Simulation summary

- low-density non-crystalline InGaZnO<sub>4</sub> (mass density 4.75 g/cm³), O atom (bonded to 3 In; 3.89 Å from the defect) at interstitial H (charge -1; as a hydroxyl; nearest metals Ga at 2.4 Å, In at 2.5 Å, Zn at 2.7 Å, In at 2.9 Å and In at 3.0 Å): r2SCAN meta-GGA (remark: not checked against measurements; a learned potential made the glass; metals trap two of the electrons, and in HSE06 such forms are almost never as stable as charge +1; without the cell's charged background, about 0.2 eV higher per unit of positive charge; with the core hole its sign may differ) initial-state O 1s core-level shift (CLS) from the mean O binding energy in the defect-free film -0.54 eV, change in the atom's initial-state O 1s binding energy on introducing the defect 0.04 eV
- gas-phase reaction Ti(N(CH3)2)3Cp → Ti(CH3NCH2)(N(CH3)2)Cp + HN(CH3)2: ωB97M-V//PBE0-D3(BJ) (remark: this method missed its lab check on main-group barriers; the saddle lies below the separated products) single-step activation enthalpy at 298 K 121.8 kJ mol⁻¹
- bare Ru(0001), reaction [C2H3O2]* + Ru(chd)(CO)3 → [C2H3O2]Ru(chd)(CO)2* + CO (Ru(chd)(CO)3 = tricarbonyl(1,3-cyclohexadiene)ruthenium) at a full inhibitor layer of acetic acid (bound by AcOH → C2H3O2* + ½ H2; 7.6 per nm²), 1.57 nm² cell: r²SCAN+rVV10 (remark: not checked against measurements; an unconfirmed saddle) transition-state energy relative to the separated reactants 1.92 eV, E<sub>a</sub> from the adsorbed state 2.38 eV
- substitutional F on the Ni site 3.8 Å below the Ni-terminated δ-Ni<sub>2</sub>Si(100) surface, axes b < a < c, F relaxes off the site: rev-vdW-DF2 (remark: this method missed its lab check on pure metals; the clean slab may be magnetic) E<sub>sub</sub> (F from HF(g) − ½ H<sub>2</sub>(g), Ni to FM bulk Ni) 2.61 eV